Computed values

r²SCAN gives Ag at the (21-31) twin boundary in hcp Ru (most stable site, solute coverage of 1 atom per 0.93 nm²) a shortest Ag-Ru distance from the solute of 2.64 Å, a Bader charge of the Ag solute of -0.12 e and a Voronoi volume of the Ag solute of 15.8 Å³.